Calculations on W on Hf's site next to interstitial H in HfZrO4 (Pc) (an ordered alloy, in its lowest form at each charge) with r2SCAN (remark: not checked against measurements) yield a transition level above valence band (+1/0) of 2.87 eV, a pressure coefficient of the transition level's height above the valence band (+1/0) of -6 meV/GPa and a pressure coefficient of the transition level's depth below the conduction band (+1/0) of 19 meV/GPa.
Calculations on randomly distributed C interstitials in tetragonal CuAl<sub>2</sub> (copper dialuminide) (I4/mcm) (concentration of 11.9 per 100 host sites, no thermal vibrations, isotropic average) with PBEsol + Kubo-Greenwood (remark: not checked against measurements) yield a residual resistivity of 104 μΩ cm and a residual resistivity per defect concentration of 8.7 μΩ cm per % of sites.